First-principles data

[r2SCAN] LuYO3 (space group R-3): density = 7.32 g/cm³, energy above competing phases = 47 meV/atom, cohesive energy = 7.18 eV/atom
[HSE06+D3] tetragonal ordered Mg₀.₂₅Hg₀.₂₅Cd₀.₂₅Zn₀.₂₅Te (space group No. 82): formation energy = -0.54 eV per atom